First-principles data

With r2SCAN+rVV10, we obtain for a two-dimensional (2D) nanosheet of MnGeSe4 (P2/m, No. 10) (2-layer slab) a mean nearest-neighbour distance of 2.488 Å, a geometric thickness (center to center of the outermost atoms) of 9.069 Å and an average layer-to-layer distance of 6.147 Å.

With r²SCAN, we obtain for the (11-20) surface of Ba2CuZn (R3m) (8.9 Å film) a mean nearest-neighbour distance of 2.863 Å, a film thickness t from the outermost nuclear positions of 6.832 Å and a shortest interatomic contact of 2.447 Å.

Calculations on the (100) Ti3TaW4 surface (Cmm2, No. 35) (7.9-Å-thick slab) with r²SCAN yield a mean nearest-neighbour distance of 2.617 Å, a film thickness t from the outermost nuclear positions of 6.378 Å and a shortest interatomic contact of 2.466 Å.

With r²SCAN, we obtain for the (010) surface of Co6GaAl5 (Cmmm) (6.0 Å film) a mean nearest-neighbour distance of 2.415 Å, a film thickness t from the outermost nuclear positions of 4.204 Å and a shortest interatomic contact of 2.378 Å.

Calculations on the (100) CrIr surface (Pmma, No. 51) (6.3-Å-thick slab) with GGA-PBEsol yield a mean nearest-neighbour distance of 2.504 Å, a film thickness t from the outermost nuclear positions of 4.081 Å and a shortest interatomic contact of 2.487 Å.

With GGA-PBEsol, we obtain for a (100)-cut slab of Hf2In5 (~10 Å thick, outermost In replaced by Zn) a mean nearest-neighbour distance of 2.883 Å, a geometric thickness (center to center of the outermost atoms) of 8.844 Å and a nearest-neighbour distance from a substitution site to the rest of the slab of 2.657 Å.

With r²SCAN, we obtain for the (0001) NiSnO3 surface (R-3, No. 148) (9.2-Å-thick slab) a mean nearest-neighbour distance of 1.990 Å, a film thickness t from the outermost nuclear positions of 7.089 Å and a shortest interatomic contact of 1.926 Å.

Calculations on the (100) YTaO4 surface (I4_1md, No. 109) (10.4-Å-thick slab) with r²SCAN yield a mean nearest-neighbour distance of 1.961 Å, a film thickness t from the outermost nuclear positions of 9.710 Å and a shortest interatomic contact of 1.801 Å.

Calculations on the (110) Fe6Co surface (I4/mmm, No. 139) (9.9-Å-thick slab) with r²SCAN yield a mean nearest-neighbour distance of 2.436 Å, a film thickness t from the outermost nuclear positions of 8.054 Å and a shortest interatomic contact of 2.381 Å.

Calculations on the (010) Hf4Zr3Ti surface (Pmn2_1, No. 31) (12.6-Å-thick slab) with r²SCAN yield a mean nearest-neighbour distance of 3.011 Å, a film thickness t from the outermost nuclear positions of 10.89 Å and a shortest interatomic contact of 2.933 Å.

Calculations on the (010) ZrTi2GeO8 surface (Cmm2, No. 35) (9.9-Å-thick slab) with HSE yield a mean nearest-neighbour distance of 1.882 Å, a film thickness t from the outermost nuclear positions of 8.947 Å and a shortest interatomic contact of 1.787 Å.

With r²SCAN, we obtain for the (010) Y6CSe5 surface (C2/m, No. 12) (11.9-Å-thick slab) a mean nearest-neighbour distance of 2.649 Å, a film thickness t from the outermost nuclear positions of 10.26 Å and a shortest interatomic contact of 2.402 Å.

With r²SCAN, we obtain for the (110) MgRh2Al surface (P4/mmm, No. 123) (4.2-Å-thick slab) a mean nearest-neighbour distance of 2.533 Å, a film thickness t from the outermost nuclear positions of 2.405 Å and a shortest interatomic contact of 2.477 Å.

With HSE06+D3, we obtain for a sheet of Bi2Sb2Se3Te3 (P2/m) (1 layer) a mean nearest-neighbour distance of 2.898 Å, a geometric thickness (center to center of the outermost atoms) of 7.629 Å, a unit cell dimension a of 4.177 Å and a b of 7.221 Å.

Calculations on the (11-20) FeCo5Pd surface (R3m, No. 160) (3.8-Å-thick slab) with GGA-PBEsol yield a mean nearest-neighbour distance of 2.329 Å, a film thickness t from the outermost nuclear positions of 2.811 Å and a shortest interatomic contact of 2.189 Å.

Calculations on the (10-11) surface of TaCo6Si6 (P6/mmm) (3.6 Å film) with r²SCAN yield a mean nearest-neighbour distance of 2.218 Å, a film thickness t from the outermost nuclear positions of 4.250 Å and a shortest interatomic contact of 2.141 Å.

Calculations on the (100) LaYO2Te surface (I4mm, No. 107) (6.0-Å-thick slab) with r²SCAN yield a mean nearest-neighbour distance of 2.440 Å, a film thickness t from the outermost nuclear positions of 4.033 Å and a shortest interatomic contact of 2.099 Å.

Calculations on the (100) Hf4RuRh3 surface (I4/mmm, No. 139) (4.5-Å-thick slab) with r²SCAN yield a mean nearest-neighbour distance of 2.652 Å, a film thickness t from the outermost nuclear positions of 2.276 Å and a shortest interatomic contact of 2.626 Å.

Calculations on the (10-10) surface of HfN (P63/mmc) (10.8 Å film) with r²SCAN yield a mean nearest-neighbour distance of 2.223 Å, a film thickness t from the outermost nuclear positions of 9.543 Å and a shortest interatomic contact of 2.177 Å.

With r²SCAN, we obtain for the (100) La2Pd2In surface (P4/mbm, No. 127) (3.9-Å-thick slab) a mean nearest-neighbour distance of 2.743 Å, a film thickness t from the outermost nuclear positions of 2.788 Å and a shortest interatomic contact of 2.729 Å.

Calculations on the (10-10) Mg3VRh4 surface (R-3m, No. 166) (6.2-Å-thick slab) with r²SCAN yield a mean nearest-neighbour distance of 2.484 Å, a film thickness t from the outermost nuclear positions of 5.655 Å and a shortest interatomic contact of 2.249 Å.

With r²SCAN, we obtain for the (11-20) Nb2WMoC4 surface (P3m1, No. 156) (5.9-Å-thick slab) a mean nearest-neighbour distance of 2.089 Å, a film thickness t from the outermost nuclear positions of 4.457 Å and a shortest interatomic contact of 2.007 Å.

With GGA-PBEsol, we obtain for the (10-11) CoNi surface (P-3m1, No. 164) (6.2-Å-thick slab) a mean nearest-neighbour distance of 2.368 Å, a film thickness t from the outermost nuclear positions of 5.740 Å and a shortest interatomic contact of 2.344 Å.

Calculations on the (010) surface of SrPt2As2 (P21/c) (6.7 Å film) with r²SCAN yield a mean nearest-neighbour distance of 2.613 Å, a film thickness t from the outermost nuclear positions of 4.846 Å and a shortest interatomic contact of 2.429 Å.

Calculations on the (101) MoPt3Cu2 surface (P4/mmm, No. 123) (8.0-Å-thick slab) with r²SCAN yield a mean nearest-neighbour distance of 2.559 Å, a film thickness t from the outermost nuclear positions of 7.116 Å and a shortest interatomic contact of 2.379 Å.

Calculations on the (11-20) InAu2SbBi2 surface (R3m, No. 160) (7.1-Å-thick slab) with GGA-PBEsol yield a mean nearest-neighbour distance of 2.833 Å, a film thickness t from the outermost nuclear positions of 4.943 Å and a shortest interatomic contact of 2.723 Å.

With r²SCAN, we obtain for the (001) rock-salt ZrN surface (11.4-Å-thick slab) a mean nearest-neighbour distance of 2.254 Å, a film thickness t from the outermost nuclear positions of 9.323 Å and a shortest interatomic contact of 2.192 Å.

With r²SCAN, we obtain for the (11-20) ScZnIn surface (P6_3mc, No. 186) (4.5-Å-thick slab) a mean nearest-neighbour distance of 2.830 Å, a film thickness t from the outermost nuclear positions of 2.862 Å and a shortest interatomic contact of 2.827 Å.

Calculations on the (001) NiSe surface (P4_2/mnm, No. 136) (10.7-Å-thick slab) with r²SCAN yield a mean nearest-neighbour distance of 2.251 Å, a film thickness t from the outermost nuclear positions of 9.147 Å and a shortest interatomic contact of 2.218 Å.

Calculations on the (100) URh2Ge2 surface (P4/nmm, No. 129) (8.3-Å-thick slab) with GGA-PBEsol (remark: not the ground state) yield a mean nearest-neighbour distance of 2.525 Å, a film thickness t from the outermost nuclear positions of 6.725 Å and a shortest interatomic contact of 2.416 Å.

With r²SCAN, we obtain for the (010) La3Ni4Ga2 surface (C2/m, No. 12) (4.2-Å-thick slab) a mean nearest-neighbour distance of 2.499 Å, a film thickness t from the outermost nuclear positions of 2.992 Å and a shortest interatomic contact of 2.383 Å.

With r²SCAN, we obtain for the (11-20) Sc4Pt2AuAg surface (R-3m, No. 166) (11.7-Å-thick slab) a mean nearest-neighbour distance of 2.772 Å, a film thickness t from the outermost nuclear positions of 9.502 Å and a shortest interatomic contact of 2.625 Å.